{"compound": "WSnZr₂S₆Se₂", "space_group": "Cm", "method": "DFT (LDA)", "remark": "doubtful: it includes the strain energy of another functional's geometry", "energy relative to the composition-weighted average of ZrSnS₃Se and ZrWS₃Se in their Pm forms [meV per atom]": 9.897}